DFT results

[r2SCAN+rVV10] CClZr2 [R-3m]: modulus of rigidity = 55 GPa, modulus of elasticity = 142 GPa